{"formula": "a-InGaZnO4 obtained at a quenching rate of 270 K ps⁻¹", "case": "O atom (bonded to 1 In, 2 Ga and 1 Zn at 1.91 to 2.42 Å), undefected host, quenched structure no. 7", "xc": "r²SCAN", "remark": "such values missed their lab check; a learned potential made the glass", "¹⁷O quadrupole coupling constant (C_Q) [MHz]": -2.59, "electric field gradient asymmetry parameter": 0.79}